DFT results

Ti6O in P-31m, +1% biaxial strain in the (11-20) plane | hybrid DFT (HSE06) | density of states within about 0.2 eV of the Fermi level 0.466 states/eV per atom | energy relative to the unstrained cell 2.573 meV/atom | mean in-plane stress, positive in tension 2.793 GPa
Au2CdSnSeTe3 in Cm | LDA (VWN) | density of states within about 0.2 eV of the Fermi level 0.142 states/eV per atom
PtIr2Cu in P4/mmm | PBEsol+SOC (remark: doubtful) | density of states within about 0.2 eV of the Fermi level 1.139 states/eV per atom | mean Fermi velocity 3.235 10⁵ m/s
V4CN in C2/m, on the lattice of Ta4CN | DFT (r2SCAN) | density of states within about 0.2 eV of the Fermi level 0.765 states/eV per atom | Drude plasma energy (mean over directions) 3.015 eV | resistivity times mean free path, ρλ (mean over directions) 14.67 10⁻¹⁶ Ω m²